First-principles data

Task: estimate the r²SCAN result for orthorhombic SrZn₂GaSn (No. 44) (remark: without LO-TO splitting).
Answer: top zone-centre optical mode 221 cm⁻¹

Q: What does SevenNet-l3i5+D3(BJ) (machine-learned potential) give for tetragonal K₂FeGeTe₄ (No. 121) (uniaxially strained by -1% along [001]) (remark: without LO-TO splitting)?
A: The top zone-centre optical mode is 200 cm⁻¹.